Compound & Case & Theory & Remark & Core-level Hf 4f7/2 binding-energy shift (relative to the substrate's own line) [eV] \\
\hline
hydroxylated m-HfO$_2$(-111) with 2.3 terminal OH, 2.3 bridging OH and 2.3 H$_2$O per nm² & surface Hf atom (bonded to 6 O, and to O of the adsorbate; 2.0 Å below the adsorbate-free surface's top heavy atom) beside intact adsorbed MoO2Cl2, at a coverage of 0.76/nm² & HSE06 ΔSCF on r2SCAN+rVV10 geometries & its lab check passed, but had no case like this; a bond of the surface opens; less sure for a transition metal in a compound & 0.25 \\